First-principles data

crystal, case, functional, remark, result
clean Mo(110), "surface Mo atom (bonded to 10 Mo, and to C of the adsorbate; level with the adsorbate-free surface's top heavy atom) beside intact adsorbed benzaldehyde, 0.89 nm⁻² coverage", r2SCAN on r2SCAN+rVV10 geometries, -, "ground-state QTAIM charge of Mo 0.09 e; Bader charge on Mo in the core-hole state, including the charge of the hole -0.35 e"
the gas-phase reaction WF5(NiPr2) → WF5 + NiPr2, -, PBE0-D3(BJ), not checked against measurements, ΔH_diss(298 K) of the bond 284.1 kJ mol⁻¹; reaction entropy at 298 K and 1 bar 222 J/(mol K)
unpassivated TiN(100) surface, "reaction RuO4 → RuO3* + O* (dissociative adsorption), lateral cell area of 1.16 nm²", r2SCAN+rVV10, not checked against measurements; other bonds change too, E_rxn (product vs. separated reactants) -7.80 eV
amorphous In-Ga-Zn-O (In:Ga:Zn = 2:1:2), "O atom (bonded to 1 In, 1 Ga and 1 Zn; 3.26 Å from the defect) at interstitial H (charge -1; as a hydroxyl; nearest metals In at 2.6 Å, Zn at 2.7 Å, In at 2.7 Å, In at 2.7 Å and In at 2.8 Å)", HSE06 on r2SCAN geometries, "such values missed their lab check; a learned potential made the glass; it may ionize in a larger cell; metals trap two of the electrons, and in HSE06 such forms are almost never as stable as charge +1; includes a lasting rearrangement of the glass", C_Q(¹⁷O) -3.40 MHz